| compound | case | method | remark | rotationally averaged electronic polarisability in the static limit [Å³] |
|---|---|---|---|---|
| gaseous AlHI | name: hydridoiodoaluminium | ωB97M-V without VV10//ωB97X-D3(BJ) | not checked against measurements | 10.9 |
| gaseous CoMe(CO)4 | name: tetracarbonyl(methyl)cobalt | ωB97M-V without VV10//ωB97X-D3(BJ) | not checked against measurements | 15.2 |
| gaseous ZrF4(AsH3) | name: (arsine)tetrafluorozirconium | ωB97M-V without VV10//ωB97X-D3(BJ) | not checked against measurements | 10.2 |
| gaseous LaCl | name: lanthanum monochloride | ωB97M-V without VV10//ωB97X-D3(BJ) | not checked against measurements; a ground state's spin is unsure; spin-contaminated | 26.9 |